Calculated properties

hexagonal SiGe (space group P$\bar{6}$m2) by r²SCAN → lowest zone-center optical phonon frequency (negative if imaginary) 77.07 cm⁻¹
cubic AlLu$_2$Mg (space group Fm$\bar{3}$m) by GGA-PBEsol → lowest zone-center optical phonon frequency (negative if imaginary) 106.4 cm⁻¹
hcp Hf (space group P63/mmc) by GGA-PBEsol → lowest zone-center optical phonon frequency (negative if imaginary) 80.44 cm⁻¹
GeSi5N8 (space group Pm) by GGA-PBE → lowest zone-center optical phonon frequency (negative if imaginary) 152.5 cm⁻¹, mean electronic dielectric constant ε$_∞$ 4.416, static refractive index n(0) averaged over directions 2.102
tetragonal AlYN$_2$ (space group I4$_1$/amd), fixed YScN$_2$ cell by GGA-PBEsol → lowest zone-center optical phonon frequency (negative if imaginary) -274.9 cm⁻¹
monoclinic AlGa$_2$BSb$_4$ (space group Pm) by MACE-MPA-0 (machine-learned potential) → lowest zone-center optical phonon frequency (negative if imaginary) 44.73 cm⁻¹
trigonal ScIn$_5$N$_6$ (space group P31m) by GFN1-xTB (tight binding) → lowest zone-center optical phonon frequency (negative if imaginary) 72.10 cm⁻¹
cubic barium fluoride (space group Fm$\bar{3}$m) by GGA-PBE → lowest zone-center optical phonon frequency (negative if imaginary) 166.4 cm⁻¹, mean electronic dielectric constant ε$_∞$ 2.329 [experimental value: electronic permittivity 2.16]
Mg3Zn3S5Te (space group P3m1) by PET-OMAD-S (machine-learned potential) → lowest zone-center optical phonon frequency (negative if imaginary) 27.82 cm⁻¹
Cd3SSeTe (space group P3m1) by GGA-PBE → lowest zone-center optical phonon frequency (negative if imaginary) 28.36 cm⁻¹
InBAsSb (space group R3m) by PET-OMat-S (machine-learned potential) → lowest zone-center optical phonon frequency (negative if imaginary) 24.56 cm⁻¹
CuAl2-type RhZr$_2$, -2.25% (001) biaxial strain, out-of-plane dimension fixed by GGA-PBEsol → lowest zone-center optical phonon frequency (negative if imaginary) 99.81 cm⁻¹
tetragonal Al$_2$WTi (space group P4/mmm) by EAM (force field) → lowest zone-center optical phonon frequency (negative if imaginary) 74.67 cm⁻¹
MgCdTe2 (space group P-4m2) by GGA-PBE → lowest zone-center optical phonon frequency (negative if imaginary) 44.29 cm⁻¹, mean electronic dielectric constant ε$_∞$ 6.883, static refractive index n(0) averaged over directions 2.624
trigonal lutetium fluoride (LuF$_3$) (space group P$\bar{3}$m1), -1.2% uniaxial deformation along [0001] by GGA-PBE → lowest zone-center optical phonon frequency (negative if imaginary) 122.6 cm⁻¹
hexagonal silicon carbide (SiC) (space group P6$_3$/mmc), +2% uniaxial deformation along [11$\bar{2}$0] by GGA-PBE → lowest zone-center optical phonon frequency (negative if imaginary) 112.2 cm⁻¹
antifluorite magnesium germanide (space group Fm$\bar{3}$m), fixed Mg$_2$Si cell by AM05 → lowest zone-center optical phonon frequency (negative if imaginary) 230.5 cm⁻¹
KCu2AuO2 (space group Imm2) by MACE-MPA-0 (machine-learned potential) → lowest zone-center optical phonon frequency (negative if imaginary) -66.00 cm⁻¹
tetragonal SnHfO$_4$ (space group P$\bar{4}$m2) by optB88-vdW → lowest zone-center optical phonon frequency (negative if imaginary) 77.43 cm⁻¹
monoclinic ZrHfSiGeO$_8$ (space group Cm) by MACE-MPA-0 (machine-learned potential) → lowest zone-center optical phonon frequency (negative if imaginary) -185.9 cm⁻¹
tetragonal NbSn$_2$ScO$_6$ (space group P4/mmm) by GGA-PBEsol → lowest zone-center optical phonon frequency (negative if imaginary) -222.5 cm⁻¹
tetragonal SnSiO$_4$ (space group I4$_1$md) by SevenNet-l3i5 (machine-learned potential) → lowest zone-center optical phonon frequency (negative if imaginary) -181.8 cm⁻¹
TiMoN2 (space group P63/mmc) by GGA-PBEsol → lowest zone-center optical phonon frequency (negative if imaginary) 133.1 cm⁻¹
tetragonal Zn$_2$Mg$_3$Se$_5$ (space group I4/mmm) by MACE-MPA-0+D3(BJ) (machine-learned potential) → lowest zone-center optical phonon frequency (negative if imaginary) 39.75 cm⁻¹
tetragonal SnAl$_2$ (space group I4/mmm) by rev-vdW-DF2 (remark: doubtful: it relaxed to a cell whose proportions differ from the given one's by over 8%) → lowest zone-center optical phonon frequency (negative if imaginary) -35.64 cm⁻¹
orthorhombic AgPtMo$_2$ (space group Pmm2) by PET-OMat-S (machine-learned potential) → lowest zone-center optical phonon frequency (negative if imaginary) 63.53 cm⁻¹
Al2PAs (space group R3m), -2.4% biaxial strain in the (0001) plane by GGA-PBEsol → lowest zone-center optical phonon frequency (negative if imaginary) 81.63 cm⁻¹, mean electronic dielectric constant ε$_∞$ 8.855
rhombohedral Fe$_2$RuBiO$_6$ (space group R3) by MACE-MPA-0 (machine-learned potential) → lowest zone-center optical phonon frequency (negative if imaginary) 101.2 cm⁻¹
orthorhombic Ga$_2$Sc$_3$N$_5$ (space group Immm), fixed Sc$_3$In$_2$N$_5$ cell by GGA-PBEsol → lowest zone-center optical phonon frequency (negative if imaginary) -141.7 cm⁻¹
trigonal ZnCdO$_2$ (space group P3m1), 10 GPa by GGA-PBEsol → lowest zone-center optical phonon frequency (negative if imaginary) 36.91 cm⁻¹
tetragonal Ta$_2$Sc$_3$N$_3$O$_4$ (space group I$\bar{4}$m2) by MACE-MPA-0 (machine-learned potential) → lowest zone-center optical phonon frequency (negative if imaginary) -242.0 cm⁻¹
rhombohedral AlInSb$_2$ (space group R3m) by PBEsol+D3 → lowest zone-center optical phonon frequency (negative if imaginary) 37.82 cm⁻¹